We ran LDA on Te-site P (site 2 of 4) in trigonal ordered W0.5Mo0.5Te2 [P-3m1] (4.17% P) and found that its calculated HOMO-LUMO energy gap ΔE_HL is 0.000 eV. We ran MS2 on a neutral missing Si atom (site 7 of 7) in monoclinic Ge2Si7C3 [Cm] (36-atom cell) (remark: doubtful: the moment doesn't fit the electron count, so bands are partly filled on this k-mesh) and found that its calculated HOMO-LUMO energy gap ΔE_HL is 0.000 eV. When Ti-site Ga (site 3 of 3) in tetragonal Ti3SrBa2O9 [P4mm] (1 in 6) is calculated with PBE0, the calculated HOMO-LUMO energy gap ΔE_HL is 0.000 eV. When Sb substituting for As (site 3 of 4) in GaIn3As4 [R3m] (1 in 16) is calculated with HSE06, the calculated HOMO-LUMO energy gap ΔE_HL is 0.168 eV. When a neutral missing Si atom (next to 3 Ge and 1 Si) in rhombohedral ordered Ge0.25Si0.75 [R-3m] (32-atom cell) is calculated with GFN1-xTB (tight binding), the calculated HOMO-LUMO energy gap ΔE_HL is 0.000 eV. We ran HSE03 on SrAuAs [Cmcm] (under +3% of biaxial strain in the (10-10) plane (on the ordered crystal's own axes)) (remark: doubtful: the step to a band edge, which was taken from another method's bands, may not hold here) and found that its calculated HOMO-LUMO energy gap ΔE_HL is 0.000 eV. When Se-site Bi in trigonal ZrSSe [P3m1] (1 in 9) is calculated with PBEsol, the calculated HOMO-LUMO energy gap ΔE_HL is 0.000 eV. We ran PBE0@PBE on a neutral H vacancy in K2PtH6 [Fm-3m] (36-atom cell) and found that its calculated HOMO-LUMO energy gap ΔE_HL is 2.422 eV, its total spin moment per cell is 1 μ_B and its largest on-site spin moment is 0.289 μ_B. When Sr substituting for Rb in RbZn4As3 [P4/mmm] (1 in 4) is calculated with PBEsol, the calculated HOMO-LUMO energy gap ΔE_HL is 0.000 eV. We ran PBE on C-site B (site 1 of 6) in trigonal TiSi5C6 [P3m1] (16.7% B) and found that its calculated HOMO-LUMO energy gap ΔE_HL is 0.000 eV. When a nanosheet of ordered Sn0.5Ge0.5Bi2Se4 is calculated with HSE03, the calculated HOMO-LUMO energy gap ΔE_HL is 0.128 eV. When neutral Hg on the Cd site in trigonal ordered Cd0.5Hg0.5Se [P3m1] (36-atom cell) is calculated with PBEsol, the calculated HOMO-LUMO energy gap ΔE_HL is 0.000 eV. We ran SCAN on As-site S in rhombohedral Sb3AsSe3 [R3m] (1 in 4) and found that its calculated HOMO-LUMO energy gap ΔE_HL is 0.607 eV. We ran PBE+D3(BJ) on a neutral Mo vacancy (site 4 of 4) in Mo4SSe7 [Cm] (24-atom cell) and found that its calculated HOMO-LUMO energy gap ΔE_HL is 0.000 eV. When trigonal MoSTe [P-3m1] (under -0.8% of biaxial strain in the (0001) plane (on the ordered crystal's own axes)) is calculated with PBE+D3(BJ), the calculated HOMO-LUMO energy gap ΔE_HL is 0.057 eV. We ran PBEsol on Al-site Ge (site 1 of 3) in orthorhombic Al3NPAs [Imm2] (1 in 15) and found that its calculated HOMO-LUMO energy gap ΔE_HL is 0.000 eV. When a neutral Bi-on-Sb antisite (site 1 of 3) in BiSb3Te6 [Cm] (30-atom cell) is calculated with revPBE+D3, the calculated HOMO-LUMO energy gap ΔE_HL is 0.067 eV. When Bi substituting for Hg (site 2 of 5) in CdHg5Te6 [P1] (1 in 10) is calculated with PBEsol, the calculated HOMO-LUMO energy gap ΔE_HL is 0.000 eV. We ran vdW-DF on Sb substituting for Se (site 3 of 5) in Hf4ZrSe10 [P-3m1] (3.33% Sb) and found that its calculated HOMO-LUMO energy gap ΔE_HL is 0.000 eV. We ran rev-vdW-DF2 on a neutral missing Mo atom in 2H-molybdenum disulphide [P6_3/mmc] (24-atom cell) (remark: doubtful: the moment doesn't fit the electron count, so bands are partly filled on this k-mesh) and found that its calculated HOMO-LUMO energy gap ΔE_HL is 0.000 eV. When Sn-site Cu (3-fold site) in trigonal ZnSnSeTe [P3m1] (1 in 8) is calculated with rev-vdW-DF2 (remark: doubtful: the moment doesn't fit the electron count, so bands are partly filled on this k-mesh), the calculated HOMO-LUMO energy gap ΔE_HL is 0.000 eV. We ran PBEsol0 on a neutral missing Ga atom (site 1 of 2) in monoclinic AlGa2Sc3N6 [Cm] (36-atom cell) and found that its calculated HOMO-LUMO energy gap ΔE_HL is 1.809 eV, its total spin moment per cell is 3 μ_B and its largest on-site spin moment is 0.584 μ_B. We ran HSE06 on SnSi5Ge6 [P3m1] and found that its calculated HOMO-LUMO energy gap ΔE_HL is 0.077 eV. When Sb substituting for Sn (site 1 of 2) in Zr2Sn2S7Se [P3m1] (25% Sb) is calculated with LDA, the calculated HOMO-LUMO energy gap ΔE_HL is 0.000 eV.